First-principles data

## Zn5MgSe6 (P3m1), fixed MgZn5S6 cell
r2SCAN results
average nearest-neighbour interatomic distance: 2.344 Å
⟨dNN⟩ (Se site, 4-fold coordination): 2.354 Å

## ordered Cd0.4Zn0.6S0.6Se0.4 (R3m)
HSE06 results
calculated lowest direct band-gap energy E_dir: 1.710 eV

## cadmium silicon phosphide chalcopyrite, P = 2 GPa
r2SCAN results
lowest zone-center optical phonon frequency (negative if imaginary): 67.80 1/cm
average lattice thermal conductivity at room temperature: 13.71 W/(m K)
in-plane (⊥ c) lattice thermal conductivity at room temperature: 14.13 W/(m K)
lattice thermal conductivity κL along c at room temperature: 12.86 W/(m K)
average κL at room temperature (isotopically pure): 14.16 W/(m K)
experimental value: CdSiP2 (chalcopyrite, I-42d) at ambient pressure: thermal conductivity 13.6 W/(m K) (single crystal)

## zinc silicon nitride (R3m), P = 20 GPa
PBEsol on HSE06 bands+SOC results
remark: doubtful
μp at room temperature (isotropic average): 58.88 cm² V⁻¹ s⁻¹
in-plane (ab) hole mobility at room temperature: 80.44 cm² V⁻¹ s⁻¹
μh along c at room temperature: 15.77 cm² V⁻¹ s⁻¹

## Mg3SSeTe (Cm)
r2SCAN+D4 results
atomic volume: 26.9 Å^3/atom

## SnIn2SrO6 (R3)
WC results
calculated bandgap energy: 1.46 eV

## Ba2AgN (R3m)
PBEsol results
atomic volume: 27.8 Å^3/atom

## YSc2InN4 (Cmmm)
PET-OMAD-S (machine-learned potential) results
lowest zone-center optical phonon frequency (negative if imaginary): 124.7 1/cm

## Pb3GeO8 (P-4m2)
PET-OMAD-S (machine-learned potential) results
remark: without LO-TO splitting
highest-frequency Γ mode without LO–TO splitting: 663 1/cm

## PtOsCaSi2 (I-4m2)
HSE12 results
remark: without LO-TO splitting
highest-frequency Γ mode without LO–TO splitting: 454 1/cm

## Ga2SSe2 (Imm2)
PBEsol results
remark: doubtful
hole eff. mass (directional harmonic avg.): 1.012 mₑ

## Mg2Zn2S3Se (Pm)
r2SCAN results
lowest zone-center optical phonon frequency (negative if imaginary): 66.96 1/cm
average ε∞: 4.700
long-wavelength refractive index n∞ averaged over polarisation directions: 2.168